First-principles data

At the HSE06 hybrid DFT level, the AuPt2Fe(11-20) surface (R-3m, #166) (d_slab = 6.9 Å) shows a density of electronic states g(E) within roughly 0.2 eV on either side of the Fermi level of 0.315 states/eV per atom, a spin polarisation in the vicinity of the Fermi level of 3.38 % and a largest local magnetic moment (spin contribution) of 3.479 μB.

At the r2SCAN meta-GGA level, a titanium-for-ytterbium substitution (TiYb) in cubic Laves phase Co2Yb (x_Ti = 25%) (remark: doubtful; 4f moments left out) shows a density of electronic states g(E) within roughly 0.4 eV on either side of the Fermi level of 0.722 states/eV per atom, a spin polarisation in the vicinity of the Fermi level of -59.56 %, a M_tot per cell of 9.594 μB and a largest local magnetic moment (spin contribution) of 1.610 μB.

In experiments on undoped ZnMoO4 (wolframite, P2/c), the band gap is 3.22 eV. According to HSE06 hybrid DFT, Cl substituting for O (site 3 of 5) in ZnMoO4 (C2/m) (1 in 16) has a theoretical widest band gap in the vicinity of the Fermi level of 2.585 eV, a theoretical energy gap between occupied and unoccupied states of 2.585 eV and a M_tot per cell of 1 μB.

According to r2SCAN meta-GGA, the AlZn2AgSc4(10-10) surface (R-3m, #166) (d_slab = 6.8 Å) has a γ_surf of 1.5 J m⁻².

At the HSE06 hybrid DFT level, Cl substituting for F in LuF3 (Pm-3m) (1 in 24) (remark: doubtful: it includes the strain energy of another functional's geometry) shows a substitution energy of 2.8 eV.

According to mBEEF, the Zn4HgS2Te3(11-20) surface (R3m, #160) (d_slab = 8.3 Å) has a valence band maximum below the vacuum level of 5.7 eV.

At the r2SCAN+SOC level, the CuAu3(11-20) surface (R-3m, #166) (d_slab = 8.5 Å) shows an E_vac − E_F of 4.9 eV.

According to r2SCAN+D3(BJ), an antimony-for-selenium substitution (SbSe) (site 2 of 3) in Nb2PdSe6 (C2/m, #12) (site fraction 1/30) has a substitution energy of 1.7 eV.